Calculated properties

- wurtzite AlP (P63mc), +2% uniaxial strain along [1-100]: PET-OMAD-S (machine-learned potential) (remark: without LO-TO splitting) highest Γ-point phonon frequency 428 1/cm